First-principles data

According to r2SCAN+rVV10, tetragonal Ti-Bi compound Ti2Bi (I4/mmm) has a largest atomic moment of 0.96 μB, a magnetisation of 0.17 T and a size of the spin polarisation at Fermi level of 38 %. According to r²SCAN, orthorhombic perovskite LaGaO3 has a shear modulus of 89 GPa and a Young's modulus of 229 GPa. At the r2SCAN+rVV10 level, cubic ordered SrHf0.75Ti0.25O3 (Im-3m) shows a volume of 13 Å³/atom. At the r²SCAN level, base-centered orthorhombic (BCO) TiNi(010) shows an adsorption energy of whole NH3 in r2SCAN of -1.19 eV.